Simulation summary

According to GW (G0W0 from r2SCAN), Ba₃SSe₂ (P3̄m1, No. 164) has a theoretical band gap of 3.4 eV.